Simulation summary

tetragonal Hf3Ru2Ni in P4/mmm, #123 by MACE-MPA-0 (machine-learned potential) => elastic constant C44 53.20 GPa, Poisson's ratio (Hill average) 0.336, longitudinal speed of sound in a polycrystal 4.324 km/s, transverse speed of sound in a polycrystal 2.147 km/s, elastic Debye temperature 280.4 K
(10-11) rhombohedral MgZrO3 surface in R-3, #148, t_film = 8.8 Å by DFT-LDA => computed band gap 3.69 eV
(110) tetragonal AgBSe2 surface in I-42d, #122, t_film = 4.0 Å by vdW-DF-C09 => ionization energy 5.99 eV
(110) tetragonal CoPd2Al3 surface in P4/mmm, #123, t_film = 8.2 Å by PET-OMat-S (machine-learned potential) => surface energy 1.41 J/m2
(11-20) rhombohedral IrCo2Ag surface in R-3m, #166, t_film = 6.6 Å by r2SCAN meta-GGA => work function 4.35 eV
RbCaCO3F in P-6m2, (11-20) surface, 12.8 Å film by HSE12 => computed band gap 5.87 eV
tetragonal MgScPd6 in P4/mmm, #123, neutral Sc on the Mg site (Sc_{Mg}), 32-atom supercell, referenced to the pure elements by vdW-DF3-opt1 (remark: doubtful: it includes the strain energy of another functional's geometry) => formation energy -1.69 eV
monoclinic Sc4BiAs2 in P2_1/m, #11, Pb at the Bi position (Pb_{Bi}), substituted fraction x = 1/4 by r²SCAN+SOC (remark: doubtful: it includes the strain energy of another functional's geometry) => substitution energy 0.38 eV